Simulation summary

* Cd2HgTe3 in P3m1, +0.75% shear strain between [1-100] and [11-20]: PBE0 calculated band-gap energy 1.4 eV